DFT results

DFT-HSE06 predicts that CuGeBi [F-43m] has an E_f of 0.21 eV atom⁻¹.